{"compound": "CdHg₂Zn₂Se₅(1 0 0)", "space_group": "I4̄m2", "system": "8.3-Å-thick slab", "method": "r2SCAN+D4", "surface energy γ [J m⁻²]": 0.4}
{"compound": "InGaAlP₃(1 1 0)", "space_group": "Cmc2₁", "system": "11.6-Å-thick slab", "method": "PBEsol", "surface energy γ [J m⁻²]": 0.7}
{"compound": "Ti₂Nb₅Mo(1 0 0)", "space_group": "I4/mmm", "system": "9.1-Å-thick slab", "method": "HSE06", "remark": "doubtful: it includes the strain energy of another functional's geometry", "surface energy γ [J m⁻²]": 2.2}
{"compound": "BaAu₂SnSb(1 0 0)", "space_group": "I4̄m2", "system": "4.7-Å-thick slab", "method": "LDA", "remark": "doubtful: it includes the strain energy of another functional's geometry", "surface energy γ [J m⁻²]": 0.9}